First-principles data

formula & space group & theory & remark & formation energy from the elements [eV/atom] \\
\hline
MgRh6Si4 & P-6m2 & PBEsol & - & -0.9 \\
SrGe$_2$Br$_6$ & C2/m, #12 & r2SCAN & doubtful: it includes the strain energy of another functional's geometry & -1.3 \\
ZrScSi$_2$As$_2$ & P4mm, #99 & PET-MAD-S 1.6 (machine-learned potential) & - & -0.8 \\
ordered InTe$_{0.25}$Se$_{0.25}$S$_{0.5}$ & Cm, monoclinic & HSE06+D3(BJ) & - & -0.6 \\
ZnHgSeTe & R3m, #160 & HSE06 & - & -0.5 \\
aluminum vanadate & Cmcm, #63 & GAM & doubtful: it includes the strain energy of another functional's geometry & -2.1 \\
TaMoSi & Cmcm & BLYP & doubtful: it includes the strain energy of another functional's geometry & -0.1 \\
Cr$_4$NbTi & F$\bar{4}$3m, #216 & r2SCAN & - & 0.1 \\
TlNaSeS$_2$ & Cc, #9 & PET-MAD-S 1.6 (machine-learned potential) & - & -0.5 \\
PtBa$_2$Si & R3m, #160 & OFR2 & - & -0.7 \\
GeSi$_4$C$_5$ & Imm2, #44 & HSE06 & - & -0.2 \\
AuRb$_2$Br$_3$Cl & Amm2, #38 & N12 & - & -1.1 \\
H$_2$InBr$_5$ & P1, #1 & MACE-MPA-0+D3(BJ) (machine-learned potential) & - & -0.8 \\
BaSrRu4Ge2AsP & Amm2 & PBEsol & - & -0.7 \\
Ru$_2$ZrGe & P4/mmm, #123 & PBEsol & - & -0.6 \\
InSc$_2$Mg & P4/mmm, #123 & PBEsol & - & -0.3 \\